Computed values

## slab model of the orthorhombic Pca21 Hf0.5Zr0.5O2 (110) surface (free-standing, 16 cation layers), [001] polar axis, Hf and Zr on alternating atomic planes, pristine surfaces
r2SCAN+rVV10 results
remark: not checked against measurements
interlayer separation Δz between cation planes 7 and 8 (plane 1 at the surface, two-face average): 1.574 angstrom
interlayer separation Δz between cation planes 8 and 9 (plane 1 at the surface, two-face average): 2.063 angstrom